DFT results

Calculations on ThSi2-type barium digermanide [I4₁/amd, tetragonal] with MS2 yield a formation energy per atom of -0.53 eV/atom.